Calculated properties

| formula | space group | functional | theoretical band-gap energy [eV] |
|---|---|---|---|
| GdRhTe | Pnma | hybrid DFT (HSE06) | 0.00 |